Within r2SCAN, ordered K<sub>2</sub>BaYSe<sub>3</sub>I<sub>0.5</sub>Br<sub>0.5</sub> (Pm, monoclinic) is found to have a modulus of rigidity of 18 GPa and a Young modulus of 43 GPa.

a (100)-oriented In<sub>16</sub>O<sub>17</sub> surface (I-4m2, tetragonal) was studied in r2SCAN, where its surface formation energy equals 0.78 J/m².

Within r2SCAN+U, a (110)-oriented CaSnW<sub>2</sub>O<sub>8</sub> surface (C2, monoclinic) is found to have a surface formation energy of 0.36 J/m².

CoNiP4 (P21212) was studied in PBEsol, where its modulus of rigidity equals 111 GPa and its Young modulus equals 274 GPa.

ordered Cd<sub>0.5</sub>Zn<sub>0.5</sub>Al<sub>2</sub>O<sub>4</sub> (F-43m, cubic) was studied in HSE06, where its computed minimum direct band gap equals 5.06 eV.

Within r2SCAN, BaPt<sub>2</sub>Au (P6<sub>3</sub>/mmc, hexagonal) is found to have a volume of 25.4 Å³ per atom.

a (110)-oriented Ga<sub>4</sub>Si<sub>3</sub>P<sub>3</sub>N<sub>13</sub> surface (P-43n, cubic) was studied in r2SCAN, where its surface formation energy equals 2.60 J/m².

ordered Sr<sub>0.5</sub>Ca<sub>0.5</sub>In<sub>2</sub>SbAs (P-3m1, trigonal) was studied in HSE06+D3, where its ΔH<sub>f</sub> equals -0.61 eV/atom.

a (01-12)-oriented ScAlF<sub>6</sub> surface (R-3, rhombohedral) was studied in r2SCAN, where its IP equals 10.41 eV.

Within r2SCAN+rVV10, CsKSn<sub>2</sub>S<sub>3</sub> (R32, rhombohedral) is found to have a volume of 35.7 Å³ per atom.

Within r2SCAN, Ir<sub>2</sub>B (P6<sub>3</sub>/mmc, hexagonal) is found to have a frequency of the softest optical mode at the Brillouin-zone center of 27 cm-1 and a highest Γ-point phonon frequency without LO–TO splitting of 664 cm-1.

Within r2SCAN, from the Fermi surface, LiMoN<sub>2</sub> (P6<sub>3</sub>/mmc, hexagonal) is found to have an average unscreened plasma frequency of 4.21 eV.